First-principles data

According to rev-vdW-DF2, Sc(CH3NC(CH3)NCH2)Cp2 adsorbed on Sc/Si-terminated ScSi(010) (axes c < a < b) (remark: the program warned about an electronic state) has a shortest bond from adsorbate Sc to surface Si of 2.73 Å, a shortest bond from adsorbate Sc to surface Sc of 3.35 Å, a shortest bond from adsorbate C to surface Sc of 2.33 Å, a shortest bond from adsorbate N to surface Sc of 2.25 Å, a shortest bond from adsorbate H to surface Sc of 2.27 Å and a longest Sc-N bond length within the adsorbate of 2.46 Å.